First-principles data

Task: estimate the SevenNet-l3i5 (machine-learned potential) result for an I-for-S substitution (next to 3 W) in WMoS4 (P-6m2) (1 of 16 replaced) (remark: doubtful: it includes the strain energy of another functional's geometry).
Answer: substitutional energy 1.56 eV

Q: What does PBE give for a N-for-O substitution (next to 2 Ge and 1 Zr) in Zr2TiGeO8 (Pmmm) (1 of 24 replaced)?
A: The substitutional energy is 4.42 eV.

Task: estimate the SevenNet-0 (machine-learned potential) result for a F-for-O substitution (site 5 of 5) in Ba2TiSnO6 (Pmm2) (1 of 24 replaced).
Answer: substitutional energy -0.94 eV

Q: What does PBEsol give for Pb substituting for Sc in ScTiN2 (P4/mmm) (1 in 8)?
A: The substitutional energy is 8.87 eV.

Q: What does LDA give for a N-for-O substitution in MgO (I4/mmm) (doped at 1 in 27, biaxially strained by +0.8% in the (001) plane) (remark: doubtful: it includes the strain energy of another functional's geometry)?
A: The substitutional energy is 5.85 eV.

Task: estimate the PET-OMat-S (machine-learned potential) result for a Hf-for-Zr substitution in Zr3Ti2Si3 (P63/mcm) (1 of 12 replaced).
Answer: substitutional energy 0.09 eV

Task: estimate the PBE result for a Sn-for-Ti substitution in rock salt TiN (Fm-3m) (1 of 16 replaced).
Answer: substitutional energy 6.57 eV

Q: What does PBEsol give for Ta substituting for Hf in C14 HfAl2 (P63/mmc) (1 in 12) (remark: doubtful: it includes the strain energy of another functional's geometry)?
A: The substitutional energy is 0.77 eV.

Q: What does PET-OMat-S (machine-learned potential) give for a Sb-for-Te substitution (site 1 of 3) in Nb2W2Se5Te3 (P3m1) (1 of 9 replaced) (remark: doubtful: it includes the strain energy of another functional's geometry)?
A: The substitutional energy is 0.91 eV.

Task: estimate the MACE-MPA-0 (machine-learned potential) result for a Hf-for-Zr substitution in polar orthorhombic ZrO2 (1 of 8 replaced).
Answer: substitutional energy -0.59 eV

Q: What does PBEsol give for an In-for-Si substitution (next to 4 Co) in CoNiSi4 (P4/nmm) (1 of 32 replaced) (remark: doubtful: it includes the strain energy of another functional's geometry)?
A: The substitutional energy is 1.85 eV.

Task: estimate the PBE result for a Sn-for-Al substitution in Sc2InAlO6 (R3) (1 of 4 replaced) (remark: doubtful: it includes the strain energy of another functional's geometry).
Answer: substitutional energy 5.82 eV

Task: estimate the r2SCAN+D3(BJ)-ATM result for In substituting for Hg in SrHg (Pm-3m) (1 in 16).
Answer: substitutional energy 0.09 eV

Q: What does PBEsol give for B substituting for C (site 2 of 2) in 4H-SiC (P63mc) (1 in 16)?
A: The substitutional energy is 2.07 eV.

Q: What does PBE give for Ga substituting for Si (site 2 of 2) in Si3As4 (P31c) (1 in 12) (remark: doubtful: it includes the strain energy of another functional's geometry)?
A: The substitutional energy is -0.44 eV.

Q: What does PET-MAD-S 1.6 (machine-learned potential) give for an In-for-Zn substitution (site 2 of 2) in HgZnSe2 (P3m1) (1 of 8 replaced)?
A: The substitutional energy is 0.29 eV.

Task: estimate the LDA result for an Al-for-Hg substitution in CdHgTe2 (P3m1) (1 of 9 replaced) (remark: doubtful).
Answer: substitutional energy -0.09 eV

Q: What does PBE give for Sc substituting for Nb (site 2 of 3) in HfNb3Al2C2 (P3m1) (1 in 12)?
A: The substitutional energy is -0.17 eV.

Q: What does r²SCAN give for an Y-for-Mg substitution in MgZnO2 (Pmc21) (1 of 8 replaced) (remark: doubtful)?
A: The substitutional energy is -0.28 eV.

Q: What does PET-OMat-S (machine-learned potential) give for a Sb-for-Ge substitution (site 1 of 4) in GeSi2 (P3m1) (1 of 12 replaced)?
A: The substitutional energy is 0.90 eV.

Q: What does PBE give for a N-for-O substitution (3-fold site) in ferroelectric orthorhombic HfO2 (1 of 16 replaced)?
A: The substitutional energy is 5.22 eV.

Task: estimate the PBEsol result for a Pt-for-Os substitution in RuB2-type OsB2 (1 of 8 replaced).
Answer: substitutional energy 1.63 eV

Q: What does PBE give for a Pt-for-Co substitution (next to 6 Co, 1 Ge and 6 Si) in Co4GeSi3 (R3) (1 of 16 replaced)?
A: The substitutional energy is 0.48 eV.

Task: estimate the r2SCAN+SOC result for a Pb-for-Al substitution (12-fold site) in Pt3Zn3Al2 (Pm) (1 of 8 replaced) (remark: doubtful: it includes the strain energy of another functional's geometry).
Answer: substitutional energy 3.04 eV

Q: What does PET-MAD-S 1.6 (machine-learned potential) give for a Br-for-S substitution (site 4 of 5) in Zn6S5Se (P3m1) (1 of 15 replaced)?
A: The substitutional energy is 1.01 eV.

Task: estimate the BLYP result for a Pb-for-Sb substitution in Ti3Sb (Pm-3n) (1 of 8 replaced) (remark: doubtful: it includes the strain energy of another functional's geometry).
Answer: substitutional energy 1.02 eV

Q: What does PBE+D3(BJ) give for Sn substituting for Bi (site 6 of 8) in Bi8TeSe3 (P3m1) (1 in 32)?
A: The substitutional energy is 0.24 eV.

Task: estimate the PBE+D3 result for Li substituting for Zn in ZnTe (F-43m) (1 in 16) (remark: doubtful: it includes the strain energy of another functional's geometry).
Answer: substitutional energy -0.20 eV

Q: What does PET-OMat-S (machine-learned potential) give for a Zr-for-Al substitution (4-fold site) in theta-Al2O3 (C2/m) (1 of 12 replaced)?
A: The substitutional energy is 1.41 eV.

Task: estimate the PBEsol result for a Te-for-Se substitution in chalcopyrite CuAlSe2 (I-42d) (1 of 16 replaced).
Answer: substitutional energy 0.79 eV

Q: What does PBEsol give for an Au-for-Li substitution in LiMg2Pt (R-3m) (doped at 1 in 8, biaxially strained by +2% in the (111) plane) (remark: doubtful: it includes the strain energy of another functional's geometry)?
A: The substitutional energy is -0.41 eV.

Q: What does PBE+D3(BJ) give for a Pb-for-Sn substitution in SnP (P-3m1) (1 of 18 replaced)?
A: The substitutional energy is 0.23 eV.